{"formula": "Ti3TaN4", "sg": "Pm-3m", "case": "spin-orbit: if heavy", "xc": "Eliashberg theory (on r2SCAN's linear response, with PBEsol's spin-orbit correction)", "superconducting transition temperature from isotropic Eliashberg theory [K]": 20.8, "anisotropic Eliashberg Tc (r2SCAN, with any spin-orbit correction) [K]": 21.1, "λ": 1.15, "r2SCAN logarithmically averaged phonon energy ħω_log, with the spin-orbit coupling correction if any [meV]": 24.4, "Sommerfeld coefficient γ (r2SCAN, SOC-corrected where applicable) [mJ/(mol K²)]": 17.08, "clean-limit London penetration depth (r2SCAN, with any spin-orbit correction) [nm]": 34}
{"formula": "ScZrN2", "sg": "P4/mmm", "xc": "isotropic Eliashberg theory in r2SCAN", "superconducting transition temperature from isotropic Eliashberg theory [K]": 3.7}
{"formula": "Au4Be3", "sg": "I4/mmm", "case": "spin-orbit: if heavy", "xc": "Eliashberg theory (on r2SCAN's linear response, with PBEsol's spin-orbit correction)", "superconducting transition temperature from isotropic Eliashberg theory [K]": 2.4, "anisotropic Eliashberg Tc (r2SCAN, with any spin-orbit correction) [K]": 2.5, "λ": 0.67, "r2SCAN logarithmically averaged phonon energy ħω_log, with the spin-orbit coupling correction if any [meV]": 11.1, "Sommerfeld coefficient γ (r2SCAN, SOC-corrected where applicable) [mJ/(mol K²)]": 6.44, "clean-limit London penetration depth (r2SCAN, with any spin-orbit correction) [nm]": 32}
{"formula": "Zr3NbNi2", "sg": "Fd-3m", "case": "spin-orbit: if heavy", "xc": "isotropic Eliashberg theory in r2SCAN", "superconducting transition temperature from isotropic Eliashberg theory [K]": 11.1}
{"formula": "LaRhAs", "sg": "I41md", "case": "spin-orbit: if heavy", "xc": "isotropic Eliashberg theory in r2SCAN", "superconducting transition temperature from isotropic Eliashberg theory [K]": 1.9}
{"formula": "Be3AlTi4N7", "sg": "P3m1", "xc": "isotropic Eliashberg theory in r2SCAN", "superconducting transition temperature from isotropic Eliashberg theory [K]": 7.0}
{"formula": "Ba3SrSi8", "sg": "P-3m1", "xc": "isotropic Eliashberg theory in PBEsol", "superconducting transition temperature from isotropic Eliashberg theory [K]": 0.0}
{"formula": "Zr6NbN8", "sg": "Fm-3m", "xc": "isotropic Eliashberg theory in r2SCAN", "superconducting transition temperature from isotropic Eliashberg theory [K]": 12.1}
{"formula": "ZrTiNb3In", "sg": "P4mm", "xc": "isotropic Eliashberg theory in r2SCAN", "superconducting transition temperature from isotropic Eliashberg theory [K]": 10.7}
{"formula": "Sc6O5N", "sg": "P-3m1", "xc": "isotropic Eliashberg theory in PBEsol", "superconducting transition temperature from isotropic Eliashberg theory [K]": 7.4}
{"formula": "Pd2B", "sg": "Pnnm", "case": "spin-orbit: if heavy", "xc": "isotropic Eliashberg theory in r2SCAN", "superconducting transition temperature from isotropic Eliashberg theory [K]": 0.0}
{"formula": "Ba6O5", "sg": "P4/mmm", "case": "spin-orbit: if heavy", "xc": "isotropic Eliashberg theory in r2SCAN", "superconducting transition temperature from isotropic Eliashberg theory [K]": 0.3}
{"formula": "Ti2V3C5", "sg": "R-3m", "xc": "isotropic Eliashberg theory in r2SCAN", "superconducting transition temperature from isotropic Eliashberg theory [K]": 7.5}
{"formula": "Ru2B", "sg": "P63/mmc", "case": "spin-orbit: if heavy", "xc": "isotropic Eliashberg theory in r2SCAN", "superconducting transition temperature from isotropic Eliashberg theory [K]": 0.0}
{"formula": "Li3Mo2N4", "sg": "R-3m", "case": "spin-orbit: if heavy", "xc": "isotropic Eliashberg theory in r2SCAN", "superconducting transition temperature from isotropic Eliashberg theory [K]": 1.1}
{"formula": "Mg6B2N", "sg": "P-3m1", "case": "spin-orbit: if heavy", "xc": "isotropic Eliashberg theory in r2SCAN", "superconducting transition temperature from isotropic Eliashberg theory [K]": 0.0}
{"formula": "Zr2Nb2In", "sg": "P4/nmm", "xc": "isotropic Eliashberg theory in r2SCAN", "superconducting transition temperature from isotropic Eliashberg theory [K]": 10.0}
{"formula": "Mo3C2", "sg": "Pnnm", "xc": "isotropic Eliashberg theory in r2SCAN", "superconducting transition temperature from isotropic Eliashberg theory [K]": 11.0, "measured": "Mo3C2 (complex hexagonal, P63/mmc): superconducting temperature 9 K (transition midpoint, quenched, sensitive to quench severity)"}
{"formula": "YMg4Nb3", "sg": "P4/mmm", "case": "spin-orbit: if heavy", "xc": "isotropic Eliashberg theory in r2SCAN", "superconducting transition temperature from isotropic Eliashberg theory [K]": 1.7}
{"formula": "ZrGe3", "sg": "Cmcm", "xc": "isotropic Eliashberg theory in r2SCAN", "superconducting transition temperature from isotropic Eliashberg theory [K]": 0.4}
{"formula": "HfTi3N4", "sg": "Pm-3m", "case": "spin-orbit: if heavy", "xc": "Eliashberg theory (on r2SCAN's linear response, with PBEsol's spin-orbit correction)", "superconducting transition temperature from isotropic Eliashberg theory [K]": 13.9, "anisotropic Eliashberg Tc (r2SCAN, with any spin-orbit correction) [K]": 14.4, "λ": 0.87, "r2SCAN logarithmically averaged phonon energy ħω_log, with the spin-orbit coupling correction if any [meV]": 27.5, "Sommerfeld coefficient γ (r2SCAN, SOC-corrected where applicable) [mJ/(mol K²)]": 14.69, "clean-limit London penetration depth [nm]": 35}
{"formula": "Zr8Tc", "sg": "C2/m", "case": "spin-orbit: if heavy", "xc": "isotropic Eliashberg theory in r2SCAN", "superconducting transition temperature from isotropic Eliashberg theory [K]": 3.6}
{"formula": "LaSi2", "sg": "P6/mmm", "xc": "isotropic Eliashberg theory in PBEsol", "superconducting transition temperature from isotropic Eliashberg theory [K]": 10.2, "measured": "LaSi2 (tetragonal, I41/amd): superconducting temperature 2.3 K"}
{"formula": "NbSiTe", "sg": "P4/nmm", "case": "spin-orbit: if heavy", "xc": "Eliashberg theory (on r2SCAN's linear response, with PBEsol's spin-orbit correction)", "superconducting transition temperature from isotropic Eliashberg theory [K]": 0.0, "anisotropic Eliashberg Tc (r2SCAN, with any spin-orbit correction) [K]": 0.0, "λ": 0.26, "r2SCAN logarithmically averaged phonon energy ħω_log, with the spin-orbit coupling correction if any [meV]": 18.0, "Sommerfeld coefficient γ (r2SCAN, SOC-corrected where applicable) [mJ/(mol K²)]": 3.90, "λ⟨ω²⟩ (r2SCAN, with any SOC correction) [meV²]": 151}
{"formula": "LiPd3H4", "sg": "Pbam", "xc": "isotropic Eliashberg theory in PBEsol", "superconducting transition temperature from isotropic Eliashberg theory [K]": 11.3}
{"formula": "YB12", "sg": "Fm-3m", "xc": "isotropic Eliashberg theory in r2SCAN", "superconducting transition temperature from isotropic Eliashberg theory [K]": 0.0, "measured": "superconducting temperature 4.7 K"}
{"formula": "γ-Nb4N3", "sg": "I4/mmm", "xc": "isotropic Eliashberg theory in r2SCAN", "superconducting transition temperature from isotropic Eliashberg theory [K]": 10.5, "measured": "Nb4N3 (tetragonal, I4/mmm): superconducting temperature 7.2 K"}
{"formula": "BaCaAl8", "sg": "P4/mmm", "case": "spin-orbit: if heavy", "xc": "isotropic Eliashberg theory in r2SCAN", "superconducting transition temperature from isotropic Eliashberg theory [K]": 0.1}
{"formula": "ZrNb2C3", "sg": "Immm", "case": "spin-orbit: if heavy", "xc": "isotropic Eliashberg theory in r2SCAN", "superconducting transition temperature from isotropic Eliashberg theory [K]": 9.2}
{"formula": "B2 TbAl", "xc": "isotropic Eliashberg theory in r2SCAN", "superconducting transition temperature from isotropic Eliashberg theory [K]": 0.0}
{"formula": "Tc9Ni", "sg": "P21/m", "xc": "isotropic Eliashberg theory in PBEsol", "superconducting transition temperature from isotropic Eliashberg theory [K]": 4.7}
{"formula": "PdBe2", "sg": "I4/mmm", "case": "spin-orbit: if heavy", "xc": "isotropic Eliashberg theory in r2SCAN", "superconducting transition temperature from isotropic Eliashberg theory [K]": 2.6}